Simulation summary

rev-vdW-DF2 predicts that interstitial H beneath the TiN(100) surface (areal hydrogen concentration 1.4 nm⁻², lowest-energy configuration with the atom 2.15–4.3 Å below the surface) (remark: this method missed its lab check on pure metals) has an E_abs = E(host + H) − E(host) − ½ E(H2, gas) of 2.36 eV.

RPBE on rescaled rev-vdW-DF2 geometries gives interstitial H in the subsurface of Al-terminated NiAl(100) (areal hydrogen concentration 1.5 nm⁻², lowest-energy configuration with the atom 2.15–4.3 Å below the surface) (remark: the same calculation in rev-vdW-DF2 missed its lab check on pure metals; the clean slab may be magnetic) an E_abs = E(host + H) − E(host) − ½ E(H2, gas) of 0.88 eV.

BEEF-vdW on rescaled rev-vdW-DF2 geometries predicts that an interstitial C atom beneath the Ru(10-11) surface (areal carbon concentration 1.5 nm⁻², lowest-energy configuration with the atom 2.15–4.3 Å below the surface) (remark: the same calculation in rev-vdW-DF2 missed its lab check on pure metals) has a carbon absorption energy from CH4 gas with release of 2 H2 to the gas phase (positive = endothermic) of 2.62 eV and an energy relative to the adsorbed state C* of 1.92 eV.

RPBE on rescaled rev-vdW-DF2 geometries predicts that an interstitial Cl atom beneath the Mo(100) surface (areal chlorine concentration 1.3 nm⁻², lowest-energy configuration with the atom 2.15–4.3 Å below the surface) (remark: the same calculation in rev-vdW-DF2 missed its lab check on pure metals; metastable, as a structure with a displaced host atom lies over 1 eV lower) has a chlorine incorporation energy for μ_Cl = E(HCl) − ½ E(H2) (gas-phase references, negative if exothermic) of 6.80 eV and an energy relative to the adsorbed state Cl* of 8.71 eV.